DFT results

With DFT (r2SCAN), we obtain for Nb5Si3 (pentaniobium trisilicide) in I4/mcm (at 300 K) a 50% thermal conductivity accumulation frequency at 100 nm grain size of 112 1/cm and a 90% thermal conductivity accumulation frequency at 100 nm grain size of 192 1/cm.